## gaseous InMe2(PH3), name: dimethyl(phosphine)indium
ωB97M-V//ωB97X-D3(BJ) results
energy change of the cation on relaxation from the neutral geometry: -0.96 eV
E⁻(R$_{anion}$) − E⁻(R$_{neutral}$) for an anion made of weakly interacting fragments: -0.53 eV

## gaseous Ge(OAc)2, name: bis(acetato)germanium
ωB97M-V//ωB97X-D3(BJ) results
energy change of the cation on relaxation from the neutral geometry: -0.75 eV

## gaseous AlBr3(thf), name: tribromo(tetrahydrofuran)aluminium
ωB97M-V//ωB97X-D3(BJ) results
energy change of the cation on relaxation from the neutral geometry: -0.74 eV

## gaseous PMe2(OSiMe3), name: dimethyl(trimethylsiloxy)phosphine
ωB97M-V//ωB97X-D3(BJ) results
energy change of the cation on relaxation from the neutral geometry: -0.90 eV

## gaseous BMe(OH2), name: aqua(methyl)boron
ωB97M-V//ωB97X-D3(BJ) results
energy change of the cation on relaxation from the neutral geometry: -2.97 eV

## gaseous SiF2, name: silicon difluoride
ωB97M-V//ωB97X-D3(BJ) results
energy change of the cation on relaxation from the neutral geometry: -0.41 eV
ΔE$_{relax}$ (anion, neutral geometry → anion geometry): -0.13 eV

## gaseous MgMe(OH), name: hydroxo(methyl)magnesium
ωB97M-V//ωB97X-D3(BJ) results
energy change of the cation on relaxation from the neutral geometry: -0.73 eV

## gaseous SiH2Et, name: ethyldihydridosilicon
ωB97M-V//ωB97X-D3(BJ) results
energy change of the cation on relaxation from the neutral geometry: -1.02 eV
ΔE$_{relax}$ (anion, neutral geometry → anion geometry): -0.50 eV

## gaseous Me2CO, name: acetone
ωB97M-V//ωB97X-D3(BJ) results
energy change of the cation on relaxation from the neutral geometry: -0.08 eV

## gaseous Se(NHMe)2, name: bis(methylamido)selenium
ωB97M-V//ωB97X-D3(BJ) results
energy change of the cation on relaxation from the neutral geometry: -0.88 eV

## gaseous Zr(NEt2)2, name: bis(diethylamido)zirconium
ωB97M-V//ωB97X-D3(BJ) results
remark: a ground state's spin is unsure; spin-contaminated; not a one-electron transition, so may not be a spectrum's first strong band
E(cation//rearranged cation) − E(cation//neutral): -0.47 eV

## gaseous CdMe, name: methylcadmium
ωB97M-V//ωB97X-D3(BJ) results
energy change of the cation on relaxation from the neutral geometry: -0.07 eV
ΔE$_{relax}$ (anion, neutral geometry → anion geometry): -0.05 eV

## gaseous As(OMe)3, name: trimethoxyarsine
ωB97M-V//ωB97X-D3(BJ) results
energy change of the cation on relaxation from the neutral geometry: -0.61 eV

## gaseous Cr(PF3)3, name: tris(trifluorophosphine)chromium
ωB97M-V//ωB97X-D3(BJ) results
remark: a ground state's spin is unsure
energy change of the cation on relaxation from the neutral geometry: -1.21 eV
ΔE$_{relax}$ (anion, neutral geometry → anion geometry): -0.35 eV

## gaseous Cu(acac), name: (acetylacetonato)copper
ωB97M-V//ωB97X-D3(BJ) results
energy change of the cation on relaxation from the neutral geometry: -0.40 eV

## gaseous ReO2Cl3, name: trichlorodioxorhenium
ωB97M-V//ωB97X-D3(BJ) results
energy change of the cation on relaxation from the neutral geometry: -0.64 eV
ΔE$_{relax}$ (anion, neutral geometry → anion geometry): -0.42 eV